Calculated properties

* stillwellite-type BaBAsO5, single As ↔ B site swap, charge: 0: DFT (r2SCAN) energy to exchange two nearby atoms 2.65 eV
* GaCoZr in P-62m, No. 189, (11-20)-oriented surface, terminated by a half-occupied layer of Ga over 2 Ga and, on the other side, terminated by a half-occupied layer of Ga over 2 Zr: DFT (r2SCAN) mean surface energy 2.11 J/m², mean tensile surface stress averaged over directions 1.4 N/m
* CaSr3O4 in Cmmm, No. 65, (201)-oriented surface, terminated by CaSr3O4 over CaSr3O4, from the bulk band edges: DFT (r2SCAN) ionization potential 4.01 eV
* NiAs-type platinum monobismuthide, dilute Mo dopant: DFT (r2SCAN) (remark: it replaces Bi; with a chemical potential of -0.56 eV for the replaced atom) heat of solution from its element 1.34 eV
* Ba2Ti4O9F2 in C2/m, self-trapped hole: DFT (r2SCAN) trapping energy 0.68 eV, level above valence band 2.35 eV, distortion energy 1.67 eV
* molybdenum mononitride in P6_3/mmc, No. 194, dilute Te dopant: DFT (r2SCAN) (remark: it replaces Mo) heat of solution at saturation 6.42 eV, change of volume 9.6 Å³ per solute atom
* GaZn2PN4 in I-4, No. 82, N vacancy: r2SCAN with HSE06 band edges (remark: further charges may be stable) transition level above valence band (+3/+1) 0.55 eV, transition level below conduction band (+3/+1) 3.33 eV, transition level above valence band (+1/0) 2.46 eV, transition level below conduction band (+1/0) 1.42 eV, transition level above valence band (0/-1) 3.09 eV, transition level below conduction band (0/-1) 0.79 eV
* baddeleyite-type hafnium dioxide, Mn interstitial: r2SCAN with HSE06 band edges (remark: further charges may be stable) unpaired electrons (charge +4) 3, unpaired electrons (charge +3) 4, unpaired electrons (charge +2) 3, unpaired electrons (charge -1) 2, unpaired electrons (charge -2) 1
* Al3InN4 in Cm, No. 8, (001)-oriented surface, terminated by Al over N and N, from the bulk band edges: DFT (r2SCAN) ionization potential 5.49 eV
* alpha-stannous oxide, Na–Y complex (Na_{Sn}–Y_{Sn}): hybrid DFT (HSE06) binding energy (positive if they attract) (Na_Sn(-1) + Y_Sn(+1) → Na_Sn–Y_Sn(0)) 0.23 eV
* SnMnGeO6 in P4_2nm, No. 102, (110)-oriented surface, terminated by 2 O over O: r2SCAN+U surface energy 1.15 J/m²
* YxBi1−xVO4 (x = 0.875) in I4_1/amd, No. 141, substitutionally disordered alloy: DFT (r2SCAN) energy of formation -3.15 eV per atom
* Co21Sc2B6 in Fm-3m, No. 225, dilute Ga dopant: DFT (r2SCAN) (remark: it replaces Sc) heat of solution at saturation -0.13 eV, change of volume -5.2 Å³ per solute atom
* UFe4P12 in Im-3, (110) surface, ending in half a plane of P over P, from the bulk band edges: DFT (r2SCAN) electron affinity 5.03 eV
* HgC4N3H5Cl2 in P2_1/m, No. 11, (011)-oriented surface, terminated by a half-occupied layer of Hg over H, from the bulk band edges: hybrid DFT (HSE06) electron affinity 3.20 eV
* Fe6ZrP4 in P-6m2, No. 187, (10-10)-oriented surface, terminated by a half-occupied layer of Fe over 2 Fe: DFT (r2SCAN) work function 3.96 eV
* Zr2InN in P63/mmc, (10-10) surface, ending in half a plane of N over Zr2In: DFT (r2SCAN) tensile surface stress averaged over directions 0.0 N/m
* Ag2Al2Se3S in C2, (20-1) surface, ending in Ag over S, from the bulk band edges: DFT (r2SCAN) ionization potential 5.89 eV
* Ga2Cu2Se3S in C2, No. 5: DFT (r2SCAN) energy of formation -0.60 eV per atom
* Ti2ScN in Cmmm, No. 65, (110)-oriented surface, terminated by a half-occupied layer of Sc over Ti: DFT (r2SCAN) tensile surface stress averaged over directions 0.8 N/m
* W2GaLiO8 in P2/c, No. 13, F dopant on an O site, site 4g at 0.37 0.38 0.43, in the growth that favours it most: r2SCAN with HSE06 band edges formation energy with Fermi level in mid gap -0.18 eV
* breyite (calcium metasilicate) in P-1, No. 2, Li dopant on a Ca site, site 2i at 0.41 0.77 0.35: DD-RSH-CAM transition level above valence band (+1/-1) 2.56 eV, transition level below conduction band (+1/-1) 6.31 eV
* Al2O3, Ga migration by the vacancy mechanism, θ-phase, on Al's site, paired with a vacancy of Al, charge -3: hybrid DFT (HSE06) (remark: r2SCAN's value in the smaller cell, where this and the later corrections are taken, differs from the larger cell's by 0.20 eV; this method missed its lab check) migration barrier (along [0 1 0]) 2.67 eV
* low quartz (silicon dioxide), C–vacancy complex (C_{O}–V_{O}): hybrid DFT (HSE06) (remark: the host may rearrange around C_O–v_O(+4); C_O–v_O(+4) may not be converged) binding energy (positive if they attract) (C_O(+2) + v_O(+2) → C_O–v_O(+4)) -2.19 eV